r2SCAN+U run on CaYMoO4 [Imma] finished: total magnetic moment per atom = 0.00 μB/atom
r2SCAN+U run on AgNiF3 [C2/m] finished: volume per atom = 12.7 Å³ per atom
PBE run on Cs3CuO3 [R3] finished: maximum atomic magnetic moment μ_max = 0.70 μ_B, μ_0M_s = 0.11 T, magnetic energy difference ΔE = E_other − EFM (lowest-energy other order) = 0.0 meV per magnetic atom
r2SCAN run on TiFe [Pm-3m] finished: bulk modulus B0 = 207 GPa
r2SCAN run on NaAgI2 [Cmmm] finished: total magnetic moment per atom = 0.00 μB/atom
PBE run on MnNiP [F-43m] finished: maximum atomic magnetic moment μ_max = 3.39 μ_B, μ_0M_s = 1.14 T, abs(P(EF)) = 100 %, magnetic energy difference ΔE = E_other − EFM (lowest-energy other order) = 131 meV per magnetic atom
PBE run on CuAl3O6 [R3] finished: maximum atomic magnetic moment μ_max = 0.91 μ_B, μ_0M_s = 0.00 T, magnetic energy difference ΔE = E_other − EFM (lowest-energy other order) = -1 meV per magnetic atom
r2SCAN run on LuMgPt [P-62m] finished: formation enthalpy = -1.01 eV per atom